Simulation summary

We ran r²SCAN+rVV10 on InSn₂Se₄ (I4̄2d) and found that its number of 4p electrons per selenium atom in filled states is 4.5 and its occupied Se 4p band center relative to the Fermi level is -3.07 eV. When Pb2PtO4 (Pbam) is calculated with DFT-r2SCAN, the average QTAIM atomic volume of Pb is 25.2 Å^3, the average QTAIM atomic volume of Pt is 13.0 Å^3 and the average QTAIM atomic volume of O is 13.0 Å^3. We ran DFT-r2SCAN on Hf₃ZrO (Pm3̄m) and found that its nearest-neighbour Hf–O distance is 2.26 Å and its nearest-neighbour Hf–Zr distance is 3.19 Å. We ran DFT-r2SCAN on BaZnIn (P6₃/mmc) and found that its nearest-neighbour Zn–In distance is 2.88 Å, its nearest-neighbour Ba–In distance is 3.52 Å and its nearest-neighbour Ba–Zn distance is 3.60 Å.